## monoclinic HfO₂, N–Cu complex (N_O–Cuᵢ), charge +1, spin 1/2, on the O site with 3 Hf at a mean 2.08 Å, about C1 symmetry, nucleus: O with 1 Cu at 1.94 Å and 3 Hf at 2.13 to 2.19 Å, 1.94 Å from the atom with the most spin
r2SCAN on HSE06 geometries results
quadrupolar coupling constant χ of oxygen-17: -2.94 MHz
spin-up minus spin-down electron count in the atom's Voronoi cell: 0.065 electrons

## wurtzite ZnO (space group P6₃mc), Ag–Na complex (Ag_Zn–Na_Zn), charge -1, spin 1/2, about Cs symmetry, nucleus: O with 3 Zn at 1.94 to 1.95 Å and 1 Ag at 2.26 Å, 2.26 Å from the atom with the most spin, mean of 2 alike
HSE06 results
remark: sensitive to the k-mesh; the sign means little, as η is near 1
quadrupolar coupling constant χ of oxygen-17: -0.98 MHz
EFG asymmetry parameter η: 0.93

## zircon-type HfSiO₄, La–Si complex (La_Hf–Si_Hf), charge -2, spin 1/2, about C1 symmetry, nucleus: O with 1 Si at 1.63 Å and 1 Hf at 2.09 Å, 2.2 Å from the atom with the most spin
HSE06 results
remark: the sign means little, as η is near 1
quadrupolar coupling constant χ of oxygen-17: 3.20 MHz
EFG asymmetry parameter η: 1

## monoclinic ZrO₂, Nb–vacancy complex (Nb_Zr–V_O), charge -2, spin 1/2, on the O site with 4 Zr at a mean 2.21 Å, about C1 symmetry, nucleus: O with 3 Zr at 2.04 to 2.17 Å, 3.55 Å from the atom with the most spin
DD-PBE0 on HSE06 geometries results
remark: the sign means little, as η is near 1
quadrupolar coupling constant χ of oxygen-17: 0.77 MHz

## α-Al₂O₃ (space group R3̄c), C–Ca complex (C_Al–Ca_Al), charge -3, spin 1/2, about C1 symmetry, nucleus: O with 4 Al at 1.85 to 1.99 Å, 2.39 Å from the atom with the most spin
r2SCAN on HSE06 geometries results
quadrupolar coupling constant χ of oxygen-17: 2.51 MHz
spin-up minus spin-down electron count in the atom's Voronoi cell: 0.032 electrons

## ZrHfO₄ (space group Pc), substitutional Rh on the Hf site (Rh_Hf), polar orthorhombic phase, Hf and Zr in alternate (001) planes, charge 0, spin 1/2, about C1 symmetry, nucleus: O with 1 Hf at 2.02 Å and 2 Zr at 2.02 to 2.13 Å, 2.81 Å from the atom with the most spin
DD-PBE0 on HSE06 geometries results
remark: the sign means little, as η is near 1
quadrupolar coupling constant χ of oxygen-17: 0.75 MHz

## beta-Ga₂O₃ (space group C2/m), substitutional Ir on the Ga site (Ir_Ga), charge +1, spin 1/2, on the Ga site with 6 O at a mean 2.00 Å, about Cs symmetry, nucleus: O with 2 Ga at 1.86 to 1.98 Å and 1 Ir at 1.99 Å, 1.99 Å from the atom with the most spin, mean of 2 alike
r2SCAN on HSE06 geometries results
quadrupolar coupling constant χ of oxygen-17: 5.80 MHz
spin-up minus spin-down electron count in the atom's Voronoi cell: 0.047 electrons

## cubic MgO (space group Fm3̄m), substitutional Ti on the Mg site (Ti_Mg), charge +1, spin 1/2, about D4h symmetry, nucleus: O with 6 Mg at 2.08 to 2.11 Å, 4.7 Å from the atom with the most spin, mean of 8 alike
r2SCAN on HSE06 geometries results
quadrupolar coupling constant χ of oxygen-17: -0.04 MHz
spin-up minus spin-down electron count in the atom's Voronoi cell: 0.001 electrons

## α-quartz SiO₂ (space group P3₂21), interstitial Ir (Irᵢ), charge 0, spin 1/2, about C1 symmetry, nucleus: O with 2 Si at 1.61 to 1.63 Å, 2.71 Å from the atom with the most spin
r2SCAN on HSE06 geometries results
quadrupolar coupling constant χ of oxygen-17: -5.04 MHz
spin-up minus spin-down electron count in the atom's Voronoi cell: 0.052 electrons

## A-La₂O₃, F–Zr complex (F_O–Zr_La), charge +1, spin 1/2, on the O site with 6 La at a mean 2.73 Å, about C1 symmetry, nucleus: O with 1 Zr at 2.14 Å and 3 La at 2.31 to 2.37 Å, 2.14 Å from the atom with the most spin
r2SCAN on HSE06 geometries results
remark: the sign means little, as η is near 1
quadrupolar coupling constant χ of oxygen-17: 1.06 MHz

## rutile TiO₂, substitutional Co on the Ti site (Co_Ti), charge 0, spin 1/2, about C1 symmetry, nucleus: O with 1 Co at 1.85 Å and 2 Ti at 1.96 to 2.06 Å, 1.85 Å from the atom with the most spin
r2SCAN on HSE06 geometries results
remark: a lower, rearranged state exists
quadrupolar coupling constant χ of oxygen-17: -5.28 MHz
spin-up minus spin-down electron count in the atom's Voronoi cell: 0.075 electrons

## tetragonal ZrSiO₄ (space group I4₁/amd), La–N complex (La_Zr–N_O), charge +1, spin 1/2, about C1 symmetry, nucleus: O with 1 Si at 1.60 Å and 2 Zr at 2.12 to 2.50 Å, 2.28 Å from the atom with the most spin
r2SCAN on HSE06 geometries results
remark: a lower, rearranged state exists
quadrupolar coupling constant χ of oxygen-17: 3.35 MHz
spin-up minus spin-down electron count in the atom's Voronoi cell: 0.119 electrons